r²SCAN run on BaZnAl2 [R3m] finished: reflectivity (450 nm) = 48 %, reflectivity (550 nm) = 59 %, reflectivity (633 nm) = 54 %, reflectivity (650 nm) = 52 %
r²SCAN run on Sn2Ti8C3N3 [P-3m1, no. 164] finished: reflectivity (450 nm) = 49 %, reflectivity (550 nm) = 53 %, reflectivity (633 nm) = 62 %, reflectivity (650 nm) = 60 %
r²SCAN+rVV10 run on Y6LaTe8 [Fm-3m, no. 225] finished: reflectivity (450 nm) = 23 %, reflectivity (550 nm) = 19 %, reflectivity (633 nm) = 12 %, reflectivity (650 nm) = 11 %
r²SCAN run on ScPdGa3 [Pm-3m] finished: reflectivity (450 nm) = 54 %, reflectivity (550 nm) = 52 %, reflectivity (633 nm) = 54 %, reflectivity (650 nm) = 54 %
r²SCAN run on CaYZnIn [P4mm] finished: reflectivity (450 nm) = 60 %, reflectivity (550 nm) = 55 %, reflectivity (633 nm) = 52 %, reflectivity (650 nm) = 51 %
r²SCAN run on SnY2Ge [P21/m, no. 11] finished: reflectivity (450 nm) = 46 %, reflectivity (550 nm) = 46 %, reflectivity (633 nm) = 41 %, reflectivity (650 nm) = 40 %
r²SCAN run on AlPt15Mg4 [P4/mmm, no. 123] finished: reflectivity (450 nm) = 66 %, reflectivity (550 nm) = 65 %, reflectivity (633 nm) = 61 %, reflectivity (650 nm) = 61 %
r²SCAN run on Y4CTe2Se [P2/m, no. 10] finished: reflectivity (450 nm) = 25 %, reflectivity (550 nm) = 29 %, reflectivity (633 nm) = 30 %, reflectivity (650 nm) = 31 %
r²SCAN run on NiAl (nickel monoaluminide) [Pmmn, no. 59] finished: reflectivity (450 nm) = 42 %, reflectivity (550 nm) = 43 %, reflectivity (633 nm) = 42 %, reflectivity (650 nm) = 42 %
r²SCAN run on Zn3RhMg4 [P4/mmm, no. 123] finished: reflectivity (450 nm) = 71 %, reflectivity (550 nm) = 72 %, reflectivity (633 nm) = 80 %, reflectivity (650 nm) = 81 %
r²SCAN run on FeMnSi [P3m1, no. 156] finished: reflectivity (450 nm) = 52 %, reflectivity (550 nm) = 53 %, reflectivity (633 nm) = 50 %, reflectivity (650 nm) = 50 %
r²SCAN run on Al2MoTi [P4/mmm, no. 123] finished: reflectivity (450 nm) = 49 %, reflectivity (550 nm) = 58 %, reflectivity (633 nm) = 59 %, reflectivity (650 nm) = 59 %
r²SCAN run on Ga3In3Mg4 [I-43d, no. 220] finished: reflectivity (450 nm) = 82 %, reflectivity (550 nm) = 82 %, reflectivity (633 nm) = 82 %, reflectivity (650 nm) = 82 %
r²SCAN run on Cu2Pt3Sr [P6/mmm, no. 191] finished: reflectivity (450 nm) = 56 %, reflectivity (550 nm) = 62 %, reflectivity (633 nm) = 62 %, reflectivity (650 nm) = 63 %
r²SCAN run on Ga2La [I41/amd, no. 141] finished: reflectivity (450 nm) = 47 %, reflectivity (550 nm) = 48 %, reflectivity (633 nm) = 47 %, reflectivity (650 nm) = 47 %
r²SCAN run on PtIrRh2 [Pmmm, no. 47] finished: reflectivity (450 nm) = 77 %, reflectivity (550 nm) = 80 %, reflectivity (633 nm) = 80 %, reflectivity (650 nm) = 81 %
r²SCAN run on Pt2Ca3As4 [C2/m, no. 12] finished: reflectivity (450 nm) = 40 %, reflectivity (550 nm) = 40 %, reflectivity (633 nm) = 39 %, reflectivity (650 nm) = 39 %
r²SCAN run on AuNiMg2 [P4/mmm, no. 123] finished: reflectivity (450 nm) = 70 %, reflectivity (550 nm) = 62 %, reflectivity (633 nm) = 56 %, reflectivity (650 nm) = 57 %
r²SCAN run on BaAu2Zn3 [P6/mmm] finished: reflectivity (450 nm) = 66 %, reflectivity (550 nm) = 72 %, reflectivity (633 nm) = 75 %, reflectivity (650 nm) = 75 %
r²SCAN+rVV10 run on Y4PTe3 [I4/mmm] finished: reflectivity (450 nm) = 21 %, reflectivity (550 nm) = 14 %, reflectivity (633 nm) = 18 %, reflectivity (650 nm) = 21 %
r²SCAN run on SnPd2Yb [Fm-3m, no. 225] finished: reflectivity (450 nm) = 34 %, reflectivity (550 nm) = 60 %, reflectivity (633 nm) = 65 %, reflectivity (650 nm) = 65 %
r²SCAN+rVV10 run on BiInBa3 [C2/m, no. 12] finished: reflectivity (450 nm) = 38 %, reflectivity (550 nm) = 39 %, reflectivity (633 nm) = 41 %, reflectivity (650 nm) = 42 %
r²SCAN+rVV10 run on GaLaSb2 [P6/mmm, no. 191] finished: reflectivity (450 nm) = 44 %, reflectivity (550 nm) = 53 %, reflectivity (633 nm) = 53 %, reflectivity (650 nm) = 54 %
r²SCAN run on TaNb2As [I-4] finished: reflectivity (450 nm) = 54 %, reflectivity (550 nm) = 55 %, reflectivity (633 nm) = 56 %, reflectivity (650 nm) = 57 %